r2SCAN with semicore states run on amorphous InGaZnO4 of low density (5.53 g/cm³), 96 O atoms, defect-free, quenched sample 3 (remark: such values missed their lab check; a learned potential made the glass) finished: mean size of the quadrupole coupling C_Q of ¹⁷O (over all) = 3.94 MHz, mean size of the quadrupole coupling C_Q of ¹⁷O (over the 54 bonded to 3 metals) = 4.90 MHz, mean size of the quadrupole coupling C_Q of ¹⁷O (over the 40 bonded to 4 metals) = 2.65 MHz